{"formula": "rhombohedral Se6Ti3Zr", "sg": "No. 148", "xc": "HSE06", "calculated minimum direct energy gap [eV]": 0.49}
{"formula": "Ca11Si9As16", "sg": "P1", "xc": "HSE06", "calculated minimum direct energy gap [eV]": 1.45, "calculated band gap including spin-orbit coupling [eV]": 1.15}